Computed values

| crystal | symmetry | system | method | remark | result |
|---|---|---|---|---|---|
| EuBrI | Pnma | neutral I interstitial, 24-atom cell | HISS | doubtful: the cell, or its vacuum, may be too small for this result | calculated largest energy gap near the Fermi level 2.929 eV; calculated gap between the highest occupied and lowest unoccupied levels 0.169 eV |
| trigonal Fe5Sn | No. 164 | (10-10) face, t_film = 3.5 Å | hybrid DFT (HSE06) | doubtful: it includes the strain energy of another functional's geometry | surface energy γ 1.8 J/m² |
| NbRhCo4 | F-43m | neutral Nb-on-Co antisite, 24-atom cell, from the pure elements | hybrid DFT (HSE06) | doubtful: it includes the strain energy of another functional's geometry | E_f 0.5 eV |
| orthorhombic Ba2CdP2 | No. 36 | (100) face, t_film = 4.4 Å | DFT (r2SCAN) | - | electron affinity (EA) 1.1 eV |
| tetragonal SrAgZnSi2 | No. 119 | (100) face, t_film = 4.3 Å | HSE03 | doubtful: it includes the strain energy of another functional's geometry | surface energy γ 0.9 J/m² |
| orthorhombic Cs2MgBrCl3 | No. 71 | - | revPBE0 | - | calculated band gap Eg 6.3 eV |
| tetragonal RuIr2NiAl4 | No. 99 | - | TM | - | electronic density of states near the Fermi level (within about 0.4 eV) 0.261 states/eV per atom |
| rhombohedral BiNiF6 | No. 148 | As_Bi, 1-in-4 replacement | DFT (r2SCAN) | - | electronic density of states near the Fermi level (within about 0.4 eV) 0.254 states/eV per atom; spin polarization ratio near the Fermi energy 12.02 %; maximum atom-resolved spin moment 1.540 Bohr magnetons |